Computed values

According to HSE06, YGaBN3 (space group P3m1, no. 156) has a calculated band gap of 2.26 eV. At the PBEsol level, an atomically thin sheet of SnSb2S2Te2 (isotropic in-plane strain of -1%) (remark: doubtful) shows an electron affinity of 4.02 eV. According to PBE0@PBE, Lu2GaAlO6 (space group Cm) has a calculated smallest direct gap of 6.306 eV. According to PET-OMAD-S (machine-learned potential), the tantalum vanadium molybdenum carbide Ta2VMoC2 (space group P3m1, no. 156) has a formation energy of -0.50 eV/atom. At the PBE level, ordered Hg0.5Mg0.5S (space group P3m1, no. 156) shows a density of 4.797 g/cm³, a mean distance to the nearest neighbour of 2.506 Å, a lattice constant a of 4.148 Å, a lattice constant c of 6.713 Å and a mean distance from the Mg site to its 4 nearest neighbours of 2.489 Å. According to PET-OMat-S (machine-learned potential), FeNi3S8 (space group R-3) has a lowest optical phonon at the zone centre (negative if imaginary) of 138.7 cm⁻¹. At the PW91 level, V2O2Se (space group I4/mmm) (remark: doubtful: it includes the strain energy of another functional's geometry) shows a formation energy of -1.53 eV/atom. According to HSE06@PBE, the cesium potassium lead bromide CsKPb2Br6 (space group P4/mmm, no. 123) has a calculated smallest direct gap of 2.126 eV. At the PBE level, the hafnium zirconium nitride HfZr5N6 (space group P-6m2, no. 187) ((11-20) in-plane biaxial strain of +2.4%, no out-of-plane cell relaxation) shows a density of states within about 0.4 eV of the Fermi level of 0.304 states/eV per atom, an energy relative to the unstrained cell of 24.48 meV/atom and a mean in-plane stress, positive in tension of 13.10 GPa. At the PBEsol level, ordered Ta0.25Nb0.75N (space group R-3m, no. 166) (at 3 GPa) shows a volume of 10.4 Å³/atom. At the PBEsol level, intermetallic Co3NiCu3Ag (space group P-6m2, no. 187) shows a density of 9.518 g/cm³, a mean distance to the nearest neighbour of 2.485 Å, a lattice constant a of 5.079 Å, a lattice constant c of 4.170 Å and a mean distance from the Ag site to its 12 nearest neighbours of 2.559 Å. At the PBE level, the lithium niobium selenide LiNbSe3 (space group R-3c, no. 167) (at 16 GPa) shows a volume of 19.2 Å³/atom. At the PBE level, Cd2MgSTe2 (space group Imm2, no. 44) ((100) biaxial strain, ε = +2%) (remark: without LO-TO splitting) shows a highest zone-center phonon of 284 cm-1. According to r2SCAN, the strontium titanium zirconium oxide Sr2TiZrO6 (space group P4/mmm, no. 123) has a volume of 13.1 Å³/atom. According to LDA, an atomically thin sheet of SnNiO2Cl2 (uniaxial Δa/a_0 = +1.5%, with a the shortest lattice vector) has a largest spin moment on one atom of 1.464 μB and an energy relative to the unstrained cell of 1.641 meV/atom. According to PBEsol, ordered Al0.75In0.25P (space group P-43m, no. 215) (+0.5% [001] uniaxial strain) has an energy relative to the unstrained cell of 0.120 meV/atom and a uniaxial stress, positive in tension of 0.381 GPa.